DFT results

r²SCAN gives the (101) surface of Ru3Si (P4/mmm) a work function of 4.8 eV.

r²SCAN gives GdYFe2O6 (Pmc21, orthorhombic) a density of 6.65 g/cm³, an energy above competing phases of 1 meV/atom and a cohesive energy of 6.23 eV/atom.